Computed values

DFT (PBE) gives TaVO4 [P2/m] (remark: not the ground state) a calculated density of 7.266 g/cm^3, a mean NN distance of 1.999 Å, an a of 4.721 Å, a unit-cell parameter b of 3.030 Å, a cell parameter along the c axis of 4.729 Å and a ∠(a, c) of the conventional cell of 91.14 °.
DFT (PBEsol) gives AuCu4In3 [P-6m2] a calculated density of 9.647 g/cm^3, a mean NN distance of 2.612 Å, an a of 3.016 Å, a cell parameter along the c axis of 17.39 Å and a ⟨dNN⟩ (Cu site, 12-fold coordination) of 2.789 Å.